Simulation summary

The reaction SiHCl(g) + H* → SiH2Cl* (insertion in a surface bond) at a surface Si atom on 2 × 1 H-covered (001) surface of cubic 3C-SiC (1.52 nm² cell) was studied in r²SCAN+rVV10, where its r(Si-Si), bond formed, in the product geometry equals 2.33 angstrom and its new Si-H bond length in the product equals 1.49 angstrom.